DFT results

Task: estimate the r²SCAN result for tetragonal Ta4W3 (space group No. 139) (remark: metallic, and in good metals electrons carry most of the heat).
Answer: bulk over shear modulus 3.20, longitudinal sound speed 4.40 km/s, transverse sound speed 2.07 km/s, mean sound speed 2.33 km/s, Debye temperature 269 K and minimum lattice thermal conductivity 0.72 W/(m K)

Q: What does r2SCAN+rVV10 give for trigonal RbKNbBr6 (space group No. 163)?
A: The nearest neighbours (Nb–Br) is 2.58 Å, the nearest neighbours (K–Br) is 3.26 Å and the nearest neighbours (Rb–Br) is 3.37 Å.

Task: estimate the r²SCAN result for triclinic PdSi3As2 (space group No. 1).
Answer: elastic constant (C11) 148 GPa, elastic constant (C12) 63.6 GPa, elastic constant (C13) 83.1 GPa, elastic constant (C22) 204 GPa, elastic constant (C23) 51.4 GPa and elastic constant (C33) 173 GPa

Q: What does r2SCAN shifted to the HSE06 gap give for CsAu(NH3) (space group C2/c)?
A: The refractive index at long wavelengths is 2.42, the electronic permittivity is 5.85, the refractive index at 589 nm is 2.90, the birefringence at long wavelengths is 0.143, the birefringence at 589 nm is 0.384 and the onset of direct absorption at 1 per μm is 1.51 eV.

Task: estimate the r2SCAN+rVV10 result for orthorhombic Tl2Ag2TiSe4 (space group No. 21).
Answer: energy of formation -0.6 eV per atom

Task: estimate the r2SCAN+rVV10 shifted to the HSE06 gap result for monoclinic Cs2Bi2PaTe6 (space group No. 12).
Answer: calculated onset above band gap 1.16 eV, onset of direct absorption at 10 per μm 3.61 eV, direct absorption at 589 nm 0.00 per μm and efficiency of an ideal solar cell 0.5 μm thick by direct absorption 4.8 %

Task: estimate the r²SCAN result for NbGe2 (space group Fddd).
Answer: states at the Fermi level 0.34 per eV per atom

Task: estimate the r²SCAN result for 2H-AuAlO2 (space group No. 194).
Answer: mean Bader basin volume (Au) 17.7 Å³, mean Bader basin volume (Al) 3.3 Å³ and mean Bader basin volume (O) 11.8 Å³

Task: estimate the r²SCAN result for orthorhombic NbPtZn (space group No. 71).
Answer: reflectance (450 nm) 57 %, reflectance (550 nm) 60 %, reflectance (633 nm) 63 % and reflectance (650 nm) 64 %

Q: What does r²SCAN give for triclinic Cu2Zn3(AsO4)4 (space group No. 1)?
A: The electron density of states mass is 8.6 m_e, the effective density of conduction states at 300 K is 6.3e+20 per cm³, the distance to the next conduction band is 0.17 eV, the hole mass is 19 m_e, the hole density of states mass is 17 m_e and the effective density of valence states at 300 K is 1.7e+21 per cm³.

Task: estimate the r²SCAN result for Cd2TiO4 (space group Fd-3m).
Answer: electron density of states mass 0.65 m_e, effective density of conduction states at 300 K 1.3e+19 per cm³, distance to the next conduction band 1.24 eV, hole mass 1.7 m_e, hole density of states mass 3.3 m_e and effective density of valence states at 300 K 1.5e+20 per cm³

Q: What does r2SCAN+rVV10 give for monoclinic Cs2Ag2PdBr6 (space group No. 12)?
A: The electrons per atom (filled shells, Cs 5p) is 6.0, the band centre from the valence band top (filled shells, Cs 5p) is -7.20 eV, the electrons per atom (filled shells, Ag 4d) is 9.9, the band centre from the valence band top (filled shells, Ag 4d) is -2.42 eV, the electrons per atom (filled shells, Pd 4d) is 8.9 and the band centre from the valence band top (filled shells, Pd 4d) is -2.00 eV.